Calculated properties

According to r2SCAN+rVV10//rev-vdW-DF2, the elementary step cyclo[CH(SiI)CHCHCHCH]_ads → Cp_ads + SiI_ads at the cobalt/silicon-terminated CoSi(100) surface (remark: the same calculation in rev-vdW-DF2 missed its lab check; the slab's lower magnetic state isn't used) has an activation barrier from the adsorbed reactant of 1.03 eV.
At the r2SCAN+rVV10//rev-vdW-DF2 level, the reaction RhCp(CO)* → Rh(CO)* + (Cp)* on Rh(111) (remark: the same calculation in rev-vdW-DF2 missed its lab check; DFT didn't follow the whole path; the slab's lower magnetic state isn't used) shows an activation barrier from the adsorbed reactant of 0.82 eV.
According to optB88-vdW//rev-vdW-DF2, the elementary step Al(CH2CHCH2)(C2H5)* → Al(CH2CHCH2)* + C2H5* on IrAl(110) with mixed Al/Ir termination (remark: the same calculation in rev-vdW-DF2 missed its lab check) has an activation barrier from the adsorbed reactant of 0.91 eV.
At the rev-vdW-DF2 level, Ir(C2H4)2(ads) → Ir(C2H4)(ads) + C2H4(ads) on Ir(211) (remark: this method missed its lab check) shows an activation barrier from the adsorbed reactant of 0.13 eV.
According to rev-vdW-DF2, Ru(CH2CHCHCH2)(CO)3(ads) → Ru(CH2CHCHCH2)(CO)2(ads) + CO(ads) on Ru(0001) (remark: this method missed its lab check) has an activation barrier from the adsorbed reactant of 0.70 eV and an energy of the transition state relative to the gas-phase reactant of -3.53 eV.
According to r2SCAN+rVV10//rev-vdW-DF2, the reaction SiBr2Cl* → SiBrCl* + Br* on Si-terminated hexagonal MoSi2(10-11) (remark: the same calculation in rev-vdW-DF2 missed its lab check; the surface itself rearranges) has an activation barrier from the adsorbed reactant of 0.18 eV.
At the RPBE//rev-vdW-DF2 level, the reaction CH2CC* → CH2* + C2* on Cu(111) shows an activation barrier from the adsorbed reactant of 2.12 eV.
According to optB88-vdW//rev-vdW-DF2, the reaction Cu(iPr-amd)* → Cu* + iPr-amd* on Al-terminated θ-CuAl2(001) precovered with 21.9 Cu per nm² (1.83 nm² cell, iPr-amd: N,N'-diisopropylacetamidinate) (remark: the same calculation in rev-vdW-DF2 missed its lab check on clean surfaces' barriers; the surface itself rearranges; the layer rearranges into a lower form than its reference; the saddle has no imaginary mode on a rigid slab; counts from the reactant's rearranged layer; the layer is metastable) has an activation barrier from the adsorbed reactant of 0.17 eV.
At the r2SCAN+rVV10//rev-vdW-DF2 level, dissociation of adsorbed CH2CHC into CHCHC* and H* on Al-terminated Al3Ta(110) (remark: the same calculation in rev-vdW-DF2 missed its lab check) shows an activation barrier from the adsorbed reactant of 1.30 eV.
At the r2SCAN+rVV10//rev-vdW-DF2 level, the surface reaction CNH2_ads → NH2_ads + C_ads over Co(0001) (remark: the same calculation in rev-vdW-DF2 missed its lab check) shows an activation barrier from the adsorbed reactant of 1.78 eV.
At the rev-vdW-DF2 level, the reaction Al(N(CH3)2)2(EtCp)* → Al(N(CH3)2)(EtCp)* + N(CH3)2* on Al-terminated RuAl(100) (remark: this method missed its lab check) shows an activation barrier from the adsorbed reactant of 0.91 eV and an energy of the transition state relative to the gas-phase reactant of -2.38 eV.
At the r2SCAN+rVV10//rev-vdW-DF2 level, the decomposition of the BCl adsorbate to B and Cl adatoms on molybdenum (321) (remark: the same calculation in rev-vdW-DF2 missed its lab check) shows an activation barrier from the adsorbed reactant of 0.00 eV.
At the optB88-vdW//rev-vdW-DF2 level, the splitting of adsorbed CO2 into adsorbed CO and one oxygen adatom on the nitrogen-terminated (10-11) plane of epsilon-phase TaN (remark: the same calculation in rev-vdW-DF2 missed its lab check) shows an activation barrier from the adsorbed reactant of 0.09 eV and an energy of the transition state relative to the gas-phase reactant of -2.52 eV.
According to rev-vdW-DF2, the reaction AlClF2* → AlClF* + F* on Al-terminated Al3Ti(110) (remark: this method missed its lab check) has an activation barrier from the adsorbed reactant of 0.65 eV and an energy of the transition state relative to the gas-phase reactant of -1.54 eV.
At the r2SCAN+rVV10//rev-vdW-DF2 level, the reaction TiF2* → TiF* + F* on Si-terminated C49-TiSi2(021) (axes a < c < b) (remark: the same calculation in rev-vdW-DF2 missed its lab check; the surface itself rearranges) shows an activation barrier from the adsorbed reactant of 0.60 eV.
At the optB88-vdW//rev-vdW-DF2 level, the reaction Pt(CH3)3(Cp)* → Pt(CH2)(CH3)2(Cp)* + H* on Si-terminated PtSi(011) (axes b < a < c) (remark: the same calculation in rev-vdW-DF2 missed its lab check) shows an activation barrier from the adsorbed reactant of 1.19 eV and an energy of the transition state relative to the gas-phase reactant of 0.28 eV.
At the RPBE//rev-vdW-DF2 level, the reaction Al(CH3CH(CH2)CH3)2(acac)* → Al(CH3CH(CH2)CH3)(acac)* + CH3CH(CH2)CH3* on Al/Co-terminated CoAl(110) (acac: acetylacetonate) (remark: the program warned about an electronic state; an earlier saddle may be higher; the reactant is unbound in this method, so this means little) shows an activation barrier from the adsorbed reactant of 1.07 eV.
At the RPBE//rev-vdW-DF2 level, the reaction CH3CHC* → CH2CHC* + H* on Ni(111) shows an activation barrier from the adsorbed reactant of 1.07 eV.
According to r2SCAN+rVV10//rev-vdW-DF2, the elementary step Ti(NH2)(HF)F2* → Ti(NH2)F2* + HF* on TiN(100) with mixed N/Ti termination (remark: the same calculation in rev-vdW-DF2 missed its lab check; freeing the products takes more than this barrier; a reactant or product has no intact minimum) has an activation barrier from the adsorbed reactant of 0.23 eV.
At the rev-vdW-DF2 level, the reaction Ni(iPr-amd)* → Ni* + iPr-amd* on Al/Ni-terminated NiAl(110) (iPr-amd: N,N'-diisopropylacetamidinate) (remark: this method missed its lab check) shows an activation barrier from the adsorbed reactant of 0.93 eV.
According to rev-vdW-DF2, the SiCH3* → CH3* + Si* step on the Si-terminated TaSi2(10-12) slab (remark: this method missed its lab check) has an activation barrier from the adsorbed reactant of 1.60 eV.
According to rev-vdW-DF2, the reaction CCN* → CN* + C* on Si-terminated CoSi2(111) (remark: this method missed its lab check) has an activation barrier from the adsorbed reactant of 1.19 eV.
At the RPBE//rev-vdW-DF2 level, the surface dissociation step CN(ad) → C(ad) + N(ad) on RhAl(110), Al/Rh termination shows an activation barrier from the adsorbed reactant of 2.84 eV.
At the r2SCAN+rVV10//rev-vdW-DF2 level, surface decomposition of SiHF2* to SiF2* + H* on the Si termination of tetragonal-phase WSi2(112) (remark: the same calculation in rev-vdW-DF2 missed its lab check) shows an activation barrier from the adsorbed reactant of 0.70 eV.
At the RPBE//rev-vdW-DF2 level, the reaction SiH2CH3* → CH3* + SiH2* on Si-terminated Mo3Si(110) shows an activation barrier from the adsorbed reactant of 1.08 eV.
According to optB88-vdW//rev-vdW-DF2, the reaction MoOCl2* → MoOCl* + Cl* on Mo/N-terminated β-Mo2N(001) (remark: the same calculation in rev-vdW-DF2 missed its lab check) has an activation barrier from the adsorbed reactant of 0.01 eV.
According to rev-vdW-DF2, the reaction COH* → CO* + H* on Ru/Si-terminated CsCl-type RuSi(110) (remark: this method missed its lab check) has an activation barrier from the adsorbed reactant of 0.74 eV.